antipolar orthorhombic (Pbca) HfO2 doped with 6.25 cat.% Gd, charge-compensated by oxygen vacancies on 1.56% of the O sites, polar-phase (111) in-plane lattice, ε∥ = 0%, this phase in its lowest-energy epitaxial orientation, single quasirandom Hf30Gd2O63 supercell; r2SCAN+rVV10; effective CN of Gd: 6.9; mean bond length around Gd: 2.315 Å; effective CN of Hf: 6.7; mean bond length around Hf: 2.128 Å; effective CN of O: 3.4; mean bond length around O: 2.134 Å